Calculations on CH4 adsorbed on the Mo(111) surface with optB88-vdW//rev-vdW-DF2 (remark: the same calculation in rev-vdW-DF2 missed its lab check) yield an adsorption energy (negative if bound) of -0.20 eV. Calculations on W(CO)6 adsorbed on Si0.5Ge0.5(100) with OH on the Si and H on the Ge of each dimer, on alternate sides of the row (molecular adsorption, coverage 0.82 nm⁻²) with RPBE-D3//r²SCAN+rVV10 (remark: not checked against measurements; one random arrangement of the alloy) yield an adsorption energy (negative if bound) of -0.56 eV. Calculations on MeSH adsorbed on bare TiN(100) (molecular adsorption, coverage 0.86 nm⁻²) with r²SCAN+rVV10 (remark: this method missed its lab check) yield an adsorption energy (negative if bound) of -0.80 eV. With r²SCAN+rVV10, we obtain for clean Si-Co-Si trilayer-terminated CoSi2(111) with adsorbed CF (molecular adsorption, coverage 0.91 nm⁻²) (remark: not checked against measurements; at best metastable, as a reacted form is lower in r2SCAN+rVV10; a bond of the surface opens) an adsorption energy (negative if bound) of -4.36 eV. Calculations on BCl3 adsorbed on OH-terminated amorphous Al2O3 (7.2 OH nm⁻²) (molecular adsorption, coverage 0.90 nm⁻²) with r²SCAN+rVV10 (remark: not checked against measurements; one small patch, and a learned potential made the glass; the surface is metastable, as it has a lower form; a bond of the surface opens) yield an adsorption energy (negative if bound) of -1.87 eV. Calculations on H2 adsorbed on the Ru(10-11) surface with RPBE//rev-vdW-DF2 (remark: the same calculation in rev-vdW-DF2 missed its lab check; some starts fell apart, so it may be short-lived) yield an adsorption energy (negative if bound) of -0.32 eV. With rev-vdW-DF2, we obtain for CH3N(CH3)CHO adsorbed on the Cu(111) surface (remark: this method missed its lab check) an adsorption energy (negative if bound) of -0.64 eV and a formation energy (against CH4(g), NH3(g), H2O(g) and H2(g)) of 2.82 eV. Calculations on chd adsorbed on Rh(111) precovered with 1.9 acac per nm² (1.57 nm² cell, acac: acetylacetonate, chd: 1,3-cyclohexadiene) with rev-vdW-DF2 (remark: this method missed its lab check on clean surfaces) yield an adsorption energy (negative if bound) of -2.04 eV. Calculations on Ti(OMe)4 adsorbed on Si(100)-(2×1), with one Cl on each dimer atom (molecular adsorption, coverage 0.85 nm⁻²) with ωB97M-V//r²SCAN+rVV10 (remark: not checked against measurements; counts from the monomer, though the vapour can be largely dimers; at best metastable, as a reacted form is lower in r2SCAN+rVV10) yield an adsorption energy (negative if bound) of -0.55 eV. With rev-vdW-DF2, we obtain for SiH3OC(CH3)(CHC(CH3)(O)) adsorbed on Sc/Si-terminated ScSi(010) (axes c < a < b) (remark: this method missed its lab check; the program warned about an electronic state; a lower, chelated state may have been missed) an adsorption energy (negative if bound) of -3.48 eV and a formation energy (against CH4(g), H2O(g), SiH4(g) and H2(g)) of 1.67 eV. With RPBE-D3//r²SCAN+rVV10, we obtain for OH adsorbed on α-cristobalite SiO2(101) with 2.4 OSiMe3 and 2.4 OH per nm² (coverage 0.61 per nm², intact) (remark: not checked against measurements; one of several forms of this termination; at best metastable, as a reacted form is lower in r2SCAN+rVV10) an adsorption energy (negative if bound) of -0.53 eV. Calculations on TiI4(ads) on bare cubic-phase TaN(100), distorted (molecular adsorption, coverage 0.65 nm⁻²) with rev-vdW-DF2 (remark: the same calculation in r2SCAN+rVV10 missed its lab check; distant slab atoms move, so it may depend on the cell's size; the thin slab distorts; the surface is metastable, as it has a lower form) yield an adsorption energy (negative if bound) of -4.80 eV. With ωB97M-V//r²SCAN+rVV10, we obtain for atomic Cl adsorbed on hydroxylated monoclinic HfO2(-111), with 2.3 terminal OH, 2.3 bridging OH and 2.3 H2O per nm² (adsorbate density 0.76 nm^-2) (remark: not checked against measurements) an adsorption energy (negative if bound) of -0.94 eV and an adsorption energy (against half a free Cl2 molecule) of 0.31 eV. Calculations on Ta(NMe2)5 adsorbed on β-Si3N4(0001) with 6.0 F and 6.0 NH per nm² (molecular adsorption, coverage 0.67 nm⁻²) with ωB97M-V//r²SCAN+rVV10 (remark: not checked against measurements) yield an adsorption energy (negative if bound) of -0.82 eV. With r²SCAN+rVV10//rev-vdW-DF2, we obtain for SiCl3CH3 adsorbed on Si-terminated PtSi(011) (axes b < a < c) (remark: the same calculation in rev-vdW-DF2 missed its lab check) an adsorption energy (negative if bound) of -0.45 eV and a formation energy (against CH4(g), SiH4(g), HCl(g) and H2(g)) of -2.94 eV. Calculations on F2 adsorption on Ge(100)-2×1 with a single Cl on each atom of every dimer (molecular adsorption, coverage 0.78 nm⁻²) with rev-vdW-DF2//r²SCAN+rVV10 (remark: not checked against measurements; at best metastable, as a reacted form is lower in r2SCAN+rVV10) yield an adsorption energy (negative if bound) of -0.13 eV.